First-principles data

Crystal & System & Method & Remark & Result \\
\hline
bare W(110) & reaction [C4H9S]* + HfCp(OMe)3 → OMe* + [C4H9S]Hf(C5H5)(OMe)2 (HfCp(OMe)3 = (cyclopentadienyl)trimethoxohafnium) at a full inhibitor layer of butanethiol (bound by BuSH → C4H9S* + ½ H2; 6.1 per nm²), less one molecule per cell,, 1.48 nm² cell, gas at 10 Pa & transition-state theory on r²SCAN+rVV10 & not checked against measurements; from a constrained structure, not a true saddle; the reference layer relaxed to a lower form; with estimated vibrations & log10 of the prefactor of the reaction from the adsorbed state in s⁻¹ (250 °C) 7.1; log10 of the rate constant of the reaction from the adsorbed state in s⁻¹ (250 °C) -24.7 \\
bare TiN(100) surface & reaction [C6H6N]* + ZrCl4 → Cl* + [C6H6N]ZrCl3 at a full inhibitor layer of aniline (bound by aniline → C6H6N* + ½ H2; 4.5 per nm²), less one molecule per cell,, 1.78 nm² slab cell, gas phase at 10 Pa & transition-state theory on r²SCAN+rVV10 & not checked against measurements; from a constrained structure, not a true saddle; its electronic state is in doubt; the top is only an upper limit; the top may be a constrained point on the way into the layer; with estimated vibrations & log10 of the prefactor of the reaction from the adsorbed state in s⁻¹ (250 °C) 13.1 \\
bare Cu(100) & reaction Hf(NMe2)4 → Hf(NMe2)3* + NMe2* (Hf(NMe2)4 = tetrakis(dimethylamido)hafnium) at a full inhibitor layer of butanethiol (bound by BuSH → C4H9S* + ½ H2; 5.9 per nm²), less one molecule per cell,, 1.01 nm² cell, gas at 10 Pa & transition-state theory on r²SCAN+rVV10 & not checked against measurements; a surface atom is drawn up, over an unknown barrier; from a constrained structure, not a true saddle; its electronic state is in doubt; the reference layer relaxed to a lower form; with estimated vibrations & log10 of the prefactor of the reaction from the adsorbed state in s⁻¹ (250 °C) 9.9; log10 of the rate constant of the reaction from the adsorbed state in s⁻¹ (250 °C) -33.4 \\
amorphous SiO$_{2}$ with 4.1 OH/nm² & reaction O-H* + Hf(NMe2)4 → O-Hf(NMe2)3* + HNMe2 (Hf(NMe2)4 = tetrakis(dimethylamido)hafnium) at a full inhibitor layer of octylphosphonic acid (bound by OctPO3H2 + OH* → PC8H18O3* + H2O; 4.1 per nm²), less one molecule per cell,, 1.45 nm² slab cell, gas phase at 10 Pa & transition-state theory on r²SCAN+rVV10 & not checked against measurements; an unconfirmed saddle; one patch of a glass that a learned potential made; the reference layer relaxed to a lower form; the slab has a lower form; with estimated vibrations & log10 of the prefactor of the reaction from the adsorbed state in s⁻¹ (250 °C) 12.3; log10 of the rate constant of the reaction from the adsorbed state in s⁻¹ (250 °C) 1.5 \\
amorphous HfO2 with 6.7 OH per nm² & reaction O-H* + HfCp(OMe)3 → O-Hf(OMe)3* + CpH (HfCp(OMe)3 = (cyclopentadienyl)trimethoxohafnium) at a full inhibitor layer of (dimethylamino)trimethylsilane (bound by SiMe3(NMe2) + H* → SiC3H9* + C2H7N; 2.5 per nm²), 1.19 nm² cell, gas at 10 Pa & transition-state theory on r²SCAN+rVV10 & not checked against measurements; one patch of a glass that a learned potential made; with estimated vibrations & log10 of the prefactor of the reaction from the adsorbed state in s⁻¹ (250 °C) 7.3; log10 of the rate constant of the reaction from the adsorbed state in s⁻¹ (250 °C) -11.3 \\
bare Mo(110) & reaction [C6H13S]* + MoCl5 → Cl* + [C6H13S]MoCl4* at a full inhibitor layer of hexanethiol (bound by HexSH → C6H13S* + ½ H2; 5.9 per nm²), less one molecule per cell,, 1.54 nm² cell, gas at 10 Pa & transition-state theory on r²SCAN+rVV10 & not checked against measurements; from a constrained structure, not a true saddle; the adsorbed precursor is ionized, so this holds only at about one per cell; the reference layer relaxed to a lower form; the top may be a constrained point on the way into the layer; with estimated vibrations & log10 of the prefactor of the reaction from the adsorbed state in s⁻¹ (400 °C) 12.2; log10 of the rate constant of the reaction from the adsorbed state in s⁻¹ (400 °C) 5.0 \\
bare Ru(0001) slab & reaction Ru(tmm)(CO)3 → Ru(tmm)(CO)2* + CO* (Ru(tmm)(CO)3 = tricarbonyl(trimethylenemethane)ruthenium) at a full inhibitor layer of pinacolborane (bound by HBpin → BC6H12O2* + ½ H2; 2.5 per nm²), 1.57 nm² slab cell, gas phase at 10 Pa & transition-state theory on r²SCAN+rVV10 & not checked against measurements; from a constrained structure, not a true saddle; the inhibitors move aside, over an unknown barrier; the top may be a constrained point on the way into the layer; with estimated vibrations & log10 of the prefactor of the reaction from the adsorbed state in s⁻¹ (250 °C) 12.8; log10 of the rate constant of the reaction from the adsorbed state in s⁻¹ (250 °C) -14.5 \\
amorphous Si3N4 with 4.3 NH2 and 4.3 NH per nm², carrying the product of N-H* + MoCp2H2 → N-MoH2(C5H5)* + CpH & reaction MoH2(C5H5)* + H2 → MoH3* + CpH, 1.16 nm² cell, gas at 10 Pa & transition-state theory on r²SCAN+rVV10 & not checked against measurements; a lower path may exist; includes a rearrangement of the surface; its edge-sharing tetrahedra may be unusually reactive; one patch of a glass that a learned potential made; the slab has a lower form; with estimated vibrations & log10 of the prefactor of the reaction from the adsorbed state in s⁻¹ (250 °C) 13.2; log10 of the rate constant of the reaction from the adsorbed state in s⁻¹ (250 °C) 7.6 \\
Ru(0001) surface covered by disordered RuO$_{2}$ with 3.8 OH/nm² (Ru native-oxide model) & reaction Ru(tmm)(CO)3 → Ru(tmm)(CO)2* + CO (Ru(tmm)(CO)3 = tricarbonyl(trimethylenemethane)ruthenium), 1.57 nm² slab cell, gas phase at 10 Pa & transition-state theory on r²SCAN+rVV10 & this method missed its lab check on sticking probabilities; includes a change of the surface's moments; one patch of a glass that a learned potential made; other bonds change too; the adsorbed molecule has a nearly broken bond & log10 of the prefactor of the reaction from the adsorbed state in s⁻¹ (250 °C) 14.9; log10 of the rate constant of the reaction from the adsorbed state in s⁻¹ (250 °C) 0.8 \\
amorphous Al$_{2}$O$_{3}$ with 7.2 OH/nm² & reaction O-H* + Ru(acac)3 → O-Ru(acac)2* + Hacac (Ru(acac)3 = tris(acetylacetonato)ruthenium), 2.22 nm² slab cell, gas phase at 10 Pa & transition-state theory on r²SCAN+rVV10 & this method missed its lab check on sticking probabilities; a lower, reacted state exists; one patch of a glass that a learned potential made; other bonds change too; the saddle covers only an earlier part of the step; the saddle may be that of another motion; the slab has a lower form & log10 of the prefactor of the reaction from the adsorbed state in s⁻¹ (250 °C) 12.8 \\
model native oxide of Mo: a-MoO$_{3}$, 4.1 OH nm⁻² & reaction Ru(tmm)(CO)3 → Ru(tmm)(CO)2* + CO (Ru(tmm)(CO)3 = tricarbonyl(trimethylenemethane)ruthenium), 1.46 nm² slab cell, gas phase at 10 Pa & transition-state theory on r²SCAN+rVV10 & this method missed its lab check on sticking probabilities; an approximate top, which may be no true saddle; its electronic state is in doubt; one patch of a glass that a learned potential made & log10 of the prefactor of the reaction from the adsorbed state in s⁻¹ (250 °C) 13.8; log10 of the rate constant of the reaction from the adsorbed state in s⁻¹ (250 °C) -1.1 \\
Si(110), with one H on each top Si atom & reaction MoOCl4 → MoOCl3* + Cl* (opening one of the surface's Si-Si bonds), 1.25 nm² cell, gas at 10 Pa & transition-state theory on r²SCAN+rVV10 & this method missed its lab check on sticking probabilities; a higher saddle may lie on the way; a spin crossing wasn't calculated; an approximate top, which may be no true saddle; an electron probably moves on adsorption; its electronic state is in doubt & log10 of the prefactor of the reaction from the adsorbed state in s⁻¹ (250 °C) 12.6; log10 of the rate constant of the reaction from the adsorbed state in s⁻¹ (250 °C) -3.6 \\